Simulation summary

Q: What does EAM (force field) give for cubic Ag2CoPb [No. 225] (remark: not the ground state)?
A: The lowest zone-center optical phonon frequency (negative if imaginary) is 105.5 cm-1.

Q: What does LDA give for orthorhombic ordered GaP0.75Sb0.25 [No. 38]?
A: The crystal density is 4.752 g/cc, the mean nearest-neighbor separation is 2.371 Å, the a is 3.931 Å, the unit-cell edge length b is 7.878 Å, the c-axis lattice parameter is 11.14 Å and the mean bond length between the Sb site and its 4 nearest neighbours is 2.526 Å.